DFT results

At the PET-OMAD-S (machine-learned potential) level, SnGe4Pb in P3m1 shows a ΔH_f of 0.14 eV/atom.
According to DFT (PBEsol), silver zinc tantalum oxide (AgZnTaO₄) in #82 has a ΔH_f of -1.73 eV/atom.
At the rev-vdW-DF2 level, tungsten platinum sulfide (WPtS₄) in #164 shows a ΔH_f of -0.52 eV/atom.
At the mBEEF level, hafnium zirconium lead oxide (Hf₂ZrPbO₈) in #111 shows a ΔH_f of -3.00 eV/atom.
At the DFT-LDA level, GeBiTe3 in P21/m (remark: doubtful: it includes the strain energy of another functional's geometry) shows a ΔH_f of -0.11 eV/atom.
At the vdW-DF level, sodium zinc iodide (NaZnI₃) in #12 (remark: doubtful: it includes the strain energy of another functional's geometry) shows a ΔH_f of -1.15 eV/atom.
According to PET-OMat-S (machine-learned potential), Y₃PdLi₂ intermetallic in #123 has a ΔH_f of -0.22 eV/atom.
According to r2SCAN meta-GGA, tin magnesium sulfide (SnMg₂S₃) in #156 has a ΔH_f of -1.12 eV/atom.
According to MS2, H₂TeNF₅ in #4 (remark: doubtful: it includes the strain energy of another functional's geometry) has a ΔH_f of -1.38 eV/atom.
According to r²SCAN+SOC, lanthanum copper aluminum germanide (LaCuAl₄Ge₂) in #166 has a ΔH_f of -0.45 eV/atom.
According to DFT (PBEsol), CuAgMgSiSe₂Te₂ in #5 has a ΔH_f of -0.35 eV/atom.
At the r2SCAN meta-GGA level, Ba6Bi3O2 in I4/mmm shows a ΔH_f of -1.75 eV/atom.